First-principles data

1. chalcopyrite In$_{0.5}$Ga$_{0.5}$P, gap: HSE06, wavelength: 589, thickness: 500: r2SCAN+rVV10 with independent particles and HSE06's gap polarization anisotropy of the absorption onset 0.02 eV, α at λ = 589 nm 1.25 per μm, maximum theoretical power conversion efficiency (PCE) of a solar absorber layer 500 nm thick 19.8 %, ε$_∞$ (IPA) 9.08
2. ilmenite CoMnO$_3$, gap: own, wavelength: 589, thickness: 500: r2SCAN+U with independent particles and r2SCAN+U's gap polarization anisotropy of the absorption onset 0.14 eV, α at λ = 589 nm 11.24 per μm, maximum theoretical power conversion efficiency (PCE) of a solar absorber layer 500 nm thick 30.7 %, ε$_∞$ (IPA) 7.70
3. Ag$_2$In$_2$GeS$_6$ [#9], gap: G0W0, wavelength: 589, thickness: 500: r2SCAN+rVV10 with independent particles and G0W0's gap polarization anisotropy of the absorption onset 0.10 eV, α at λ = 589 nm 0.00 per μm, maximum theoretical power conversion efficiency (PCE) of a solar absorber layer 500 nm thick 12.4 %, ε$_∞$ (IPA) 5.87
4. Rb$_2$Li$_2$SnO$_4$ [#2], gap: G0W0, wavelength: 589, thickness: 500: r2SCAN with independent particles and G0W0's gap polarization anisotropy of the absorption onset 0.26 eV, α at λ = 589 nm 0.00 per μm, ε$_∞$ (IPA) 2.72, Abbe number 46.1